Computed values

We ran r²SCAN on MnFeNi4 (space group #12) and found that its Bader volume averaged over Mn sites is 10.4 Å3, its Bader volume averaged over Fe sites is 10.5 Å3 and its Bader volume averaged over Ni sites is 11.7 Å3. When Co5NiPt4 (space group #47) is calculated with r²SCAN, the Bader volume averaged over Co sites is 10.1 Å3, the Bader volume averaged over Ni sites is 11.1 Å3 and the Bader volume averaged over Pt sites is 16.7 Å3. We ran r2SCAN+rVV10 on AuScSnSe3 (space group #62) and found that its Bader volume averaged over Au sites is 24.3 Å3, its Bader volume averaged over Sc sites is 11.5 Å3, its Bader volume averaged over Sn sites is 23.9 Å3 and its Bader volume averaged over Se sites is 29.3 Å3. When PbO2 (space group #87) is calculated with r²SCAN, the Bader volume averaged over Pb sites is 14.5 Å3 and the Bader volume averaged over O sites is 15.7 Å3. We ran r2SCAN+rVV10 on Nb3TeBr4Cl3 (space group #156) and found that its Bader volume averaged over Nb sites is 14.0 Å3, its Bader volume averaged over Te sites is 34.4 Å3, its Bader volume averaged over Br sites is 32.2 Å3 and its Bader volume averaged over Cl sites is 27.3 Å3. We ran r2SCAN+rVV10 on NaPaPuS4 (space group #74) and found that its Bader volume averaged over Na sites is 10.8 Å3, its Bader volume averaged over Pa sites is 20.5 Å3, its Bader volume averaged over Pu sites is 20.8 Å3 and its Bader volume averaged over S sites is 35.5 Å3. When Ta6Mo5Ir (space group #71) is calculated with r²SCAN, the Bader volume averaged over Ta sites is 14.8 Å3, the Bader volume averaged over Mo sites is 17.4 Å3 and the Bader volume averaged over Ir sites is 21.9 Å3. We ran r²SCAN on Ni3VSe2S2 (space group #35) and found that its Bader volume averaged over Ni sites is 13.3 Å3, its Bader volume averaged over V sites is 9.4 Å3, its Bader volume averaged over Se sites is 27.2 Å3 and its Bader volume averaged over S sites is 24.0 Å3. When C14H28N12O10 (space group #2) is calculated with r2SCAN+rVV10, the Bader volume averaged over C sites is 5.6 Å3, the Bader volume averaged over H sites is 3.2 Å3, the Bader volume averaged over O sites is 16.2 Å3 and the Bader volume averaged over N sites is 14.9 Å3. We ran r2SCAN+rVV10 on RbNa2Sn2Cl7 (space group #44) and found that its Bader volume averaged over Rb sites is 32.4 Å3, its Bader volume averaged over Na sites is 9.4 Å3, its Bader volume averaged over Sn sites is 22.1 Å3 and its Bader volume averaged over Cl sites is 34.3 Å3. When ScMgRh2 (space group #123) is calculated with r²SCAN, the Bader volume averaged over Sc sites is 9.8 Å3, the Bader volume averaged over Mg sites is 5.2 Å3 and the Bader volume averaged over Rh sites is 23.6 Å3. We ran r²SCAN on Sc2Ru5B2As (space group #127) and found that its Bader volume averaged over Sc sites is 9.7 Å3, its Bader volume averaged over Ru sites is 16.1 Å3, its Bader volume averaged over B sites is 7.8 Å3 and its Bader volume averaged over As sites is 14.5 Å3. When NaCaMnO4 (space group #63) is calculated with r2SCAN+U, the Bader volume averaged over Na sites is 8.8 Å3, the Bader volume averaged over Ca sites is 11.9 Å3, the Bader volume averaged over Mn sites is 7.8 Å3 and the Bader volume averaged over O sites is 16.6 Å3. We ran r²SCAN on Mg3Au4In7 (space group #12) and found that its Bader volume averaged over Mg sites is 7.2 Å3, its Bader volume averaged over Au sites is 29.5 Å3 and its Bader volume averaged over In sites is 24.5 Å3. When V4MoMn5 (space group P4/mmm) is calculated with r²SCAN, the Bader volume averaged over V sites is 11.5 Å3, the Bader volume averaged over Mo sites is 16.4 Å3 and the Bader volume averaged over Mn sites is 14.2 Å3. When C10H12F6O6 (space group #4) is calculated with r2SCAN+rVV10, the Bader volume averaged over C sites is 6.0 Å3, the Bader volume averaged over H sites is 5.3 Å3, the Bader volume averaged over O sites is 14.9 Å3 and the Bader volume averaged over F sites is 14.8 Å3.